DFT results

Formula & Space group & System & Functional & Remark & Os-rich equilibrium activation enthalpy of diffusion via V_Os, with its most stable site as the zero of energy [eV] & Equilibrium activation energy for diffusion by the Al vacancy mechanism, relative to its most stable site (Os-rich limit) [eV] & Equilibrium activation energy for diffusion by the Os vacancy mechanism, relative to its most stable site (Al-rich limit) [eV] & Al-rich equilibrium activation enthalpy of diffusion via V_Al, with its most stable site as the zero of energy [eV] \\
\hline
OsAl & #221 & Ga in solid solution, Δμi ≤ 0 and vacancy E_f ≥ 0 as the only bounds on the rich limits, no limits from other compounds & optB86b-vdW on r2SCAN geometries & the same calculation in r2SCAN missed its lab check; this route is in doubt & 4.32 & 5.65 & 3.34 & 7.62 \\